Calculated properties

Au1 Ni1 Sb1 Sn1, thin (112̄0)-oriented layer, with a thickness of about 10 Å, orientation given in the ordered crystal's own axes; GGA-PBEsol; lattice constant a 5.318 Å; lattice constant b 7.134 Å; mean distance to the nearest neighbour 2.564 Å; height between the outermost atoms 8.284 Å
Ta3Nb5P8 [P1]; r²SCAN; lattice constant a 4.714 Å; lattice constant b 6.185 Å; lattice constant c 9.427 Å
RbAg3Br6 [P1], Cl substituting for Br (site 2 of 6), 16.7% Cl; r²SCAN; lattice constant a 7.259 Å; lattice constant b 7.207 Å; lattice constant c 7.361 Å; mean distance from the doped site to its 2 nearest neighbours 2.592 Å; change in volume per atom -2.957 %
Ag2HfCl6, Zn substituting for Ag in a sheet, 1 in 8; r²SCAN; lattice constant a 6.693 Å; height between the outermost atoms 2.899 Å; mean distance from the doped site to its 6 nearest neighbours 2.544 Å; change in area per atom -1.050 %
Ga2 La1 Zn5 [Immm, #71], Ge_Ga center, 1/8 substitution; r²SCAN; lattice constant a 4.102 Å; lattice constant b 7.116 Å; lattice constant c 9.776 Å; mean distance from the doped site to its 7 nearest neighbours 2.631 Å; change in volume per atom 0.076 %
Ga4P3As [Pm], S substituting for P (site 5 of 6), 1 in 12; r²SCAN; lattice constant a 6.748 Å; lattice constant b 3.925 Å; lattice constant c 12.89 Å; mean distance from the doped site to its 4 nearest neighbours 2.471 Å; change in volume per atom 0.806 %
As3 K2 Mo3 [P6̄m2, #187]; r²SCAN; lattice constant a 10.17 Å; lattice constant c 4.434 Å
Ag2CdSiS4 [Pmn21], Co substituting for Cd, 1 in 4; HSE; lattice constant a 7.609 Å; lattice constant b 7.072 Å; lattice constant c 6.569 Å; mean distance from the doped site to its 4 nearest neighbours 2.370 Å; change in volume per atom -1.868 %
HfRh2Ga [I4/mmm], Ni substituting for Rh, 1 in 16; r²SCAN; lattice constant a 4.185 Å; lattice constant c 6.945 Å; mean distance from the doped site to its 12 nearest neighbours 2.779 Å; change in volume per atom -0.516 %
Tl2CrFCl3 [Immm]; r²SCAN; lattice constant a 3.953 Å; lattice constant b 5.260 Å; lattice constant c 16.59 Å; density 5.644 g/cm³; mean distance to the nearest neighbour 2.567 Å; mean distance from Cl to its nearest neighbour 2.557 Å
Te [P3121], Ca substituting for Te, 5.56% Ca; r²SCAN; lattice constant a 4.546 Å; lattice constant c 5.911 Å; mean distance from the doped site to its 2 nearest neighbours 3.130 Å; change in volume per atom -2.441 %
Al1 Nb6 Pt1 [Pm3̄, #200], Ga_Al center, 1/4 substitution; r²SCAN; lattice constant a 5.173 Å; mean distance from the doped site to its 12 nearest neighbours 2.901 Å; change in volume per atom -0.130 %
C5 Mo1 Ta2 Zr2 [Imm2, #44]; r²SCAN; lattice constant a 3.202 Å; lattice constant b 4.535 Å; lattice constant c 16.03 Å
BaAlSnH [P3m1]; HSE; lattice constant a 4.591 Å; lattice constant c 5.337 Å; density 4.842 g/cm³; mean distance to the nearest neighbour 2.219 Å; shortest distance between two atoms 1.724 Å
Ge4 Ni1 Pt4 Ru1 [Amm2, #38]; r²SCAN; lattice constant a 7.399 Å; lattice constant b 3.401 Å; lattice constant c 12.28 Å
Mn1 Rh6 Ta1 [P4/mmm, #123]; r²SCAN; lattice constant a 5.430 Å; lattice constant c 3.834 Å
F6 In1 Na1 Ti1 [P312, #149], O_F center, 1/18 substitution; HSE; lattice constant a 5.722 Å; lattice constant c 5.690 Å; mean distance from the doped site to its nearest neighbour 1.795 Å; change in volume per atom -1.416 %
Ag2 Sr1 Te2 [I4/mmm, #139], As_Te center, 1/18 substitution; r²SCAN; lattice constant a 4.265 Å; lattice constant c 15.17 Å; mean distance from the doped site to its 4 nearest neighbours 2.710 Å; change in volume per atom -1.005 %
Al2 Cu4 Sc1 Ti1 [P4/mmm, #123], Hg_Al center (14-fold site), 1/8 substitution; r²SCAN; lattice constant a 4.300 Å; lattice constant c 6.101 Å; mean distance from the doped site to its 14 nearest neighbours 2.883 Å; change in volume per atom 1.064 %
Ge2 Si1 Sn3 [Pmm2, #25]; r²SCAN; lattice constant a 4.285 Å; lattice constant b 4.296 Å; lattice constant c 18.40 Å
Ag1 Cu6 [R3̄, #148]; r²SCAN; lattice constant a 6.850 Å; lattice constant c 6.361 Å
Ag5 Cu1 Sn2 [Fmm2, #42], Au_Ag center (site 2 of 5), 1/20 substitution; r²SCAN; lattice constant a 9.445 Å; lattice constant b 11.92 Å; lattice constant c 10.29 Å; mean distance from the doped site to its 12 nearest neighbours 2.960 Å; change in volume per atom 0.015 %
Al4 Ga2 La1 Pd1 [P4/mmm, #123], Au_Pd center, 1/4 substitution; r²SCAN; lattice constant a 4.306 Å; lattice constant c 8.179 Å; mean distance from the doped site to its 8 nearest neighbours 2.608 Å; change in volume per atom 0.651 %
Ir1 Pd5 [P6̄m2, #187], Ag_Pd center (site 2 of 3), 1/45 substitution; r²SCAN; lattice constant a 2.747 Å; lattice constant c 13.65 Å; mean distance from the doped site to its 12 nearest neighbours 2.783 Å; change in volume per atom 0.233 %